Computed values

Formula & Space group & Method & Volume [Å^3/atom] \\
\hline
SrNi3 & R-3m & r²SCAN & 15 \\
tetragonal NiRh4 & I4/m, No. 87 & PET-OMat-S (machine-learned potential) & 13 \\
PdPtNi2Si2 & P21/m & GGA-PBEsol & 12 \\
monoclinic Ge5Si & C2/m, No. 12 & r²SCAN & 22 \\
monoclinic AlGa4In3As8 & Pm, No. 6 & r²SCAN & 25 \\
triclinic In2SbAsS6Se2 & P1, No. 1 & HSE & 29 \\
monoclinic AgRhP2O8 & C2/m, No. 12 & r²SCAN & 12 \\
Mg3HgSe3Te & Pm & HSE & 29 \\
tetragonal AuHfN & I4/mmm, No. 139 & MACE-MPA-0 (machine-learned potential) & 16 \\
triclinic NiAlMo8W2 & P-1, No. 2 & HSE & 15 \\
tetragonal Mg6YLa & P4/mmm, No. 123 & GAM & 25 \\
orthorhombic AlAu2Ca & Cmcm, No. 63 & r²SCAN & 21 \\
monoclinic Pt2RbSe2S & C2/m, No. 12 & PET-OMat-S+D3(BJ) (machine-learned potential) & 25 \\
Ba4Y4Sb3As & Amm2 & GGA-PBEsol & 33 \\
trigonal Pt2LaSrAs2 & P-3m1, No. 164 & r²SCAN & 23 \\
NbMnRuIr & F-43m & GGA-PBEsol & 15 \\